Formula; Symmetry; Case; Theory; Calculated band gap [eV]
Co8GaIn5Ru2; I4/mmm; -; PBEsol; 0.00
CoCrTi2; Fm-3m; -; vdW-DF-C09; 0.00
CuIO6Sr; P312; (11-20) surface plane, 5.1 Å slab; HSE06; 2.25
AuLa; -; thin (001)-oriented layer, thickness ≈ 9 Å, Si substituted for the outermost Au; HSE06; 0.00